Simulation summary

Within hybrid DFT (HSE06), an O vacancy holding one H in amorphous InGaZnO4 (cooled at 3 K/ps) (mean over 3 sites with 1 In + 1 Ga + 2 Zn around the site, Fermi level at the conduction band minimum, against ½O2 and ½H2) (remark: a learned potential made the glass; not checked against measurements; some of its traps are shallow in r2SCAN, and may ionise in a larger cell) is found to have a formation energy of the defect in the -1 charge state of 4.95 eV.

Within r2SCAN+rVV10//rev-vdW-DF2, CH2CH2OH adsorbed on ethylbenzene-precovered Ru(0001) (1.3 PhEt/nm²) (1.59 nm² cell, PhEt: ethylbenzene) (remark: the same calculation in rev-vdW-DF2 missed its lab check on clean surfaces) is found to have a ΔE_form with CH4, H2O and H2 gases as the energy reference of 1.49 eV.